{"compound": "MgBe4SSe4", "space_group": "Imm2, no. 44", "system": "point defect P(S), sublattice concentration 1/5", "method": "r²SCAN", "lattice constant a [Å]": 3.694, "lattice constant b [Å]": 3.683, "lattice constant c [Å]": 26.85, "mean distance from the doped site to its 4 nearest neighbours [Å]": 2.341, "change in volume per atom [%]": 0.285}